Calculated properties

We ran DFT (r2SCAN) on MnFe5 (P63mc) and found that its net moment is 2.70 μB/atom. We ran DFT (r2SCAN) on rhombohedral MgTi$_{3}$O$_{6}$ (R3, rhombohedral) and found that its net moment is 0.20 μB/atom. When cubic Co$_{2}$Pd$_{3}$ (P4$_{1}$32, cubic) is calculated with DFT (r2SCAN), the net moment is 1.02 μB/atom. When cubic LiBa$_{2}$BrO$_{6}$ (Fm$\bar{3}$m, cubic) is calculated with DFT (r2SCAN), the net moment is 0.00 μB/atom.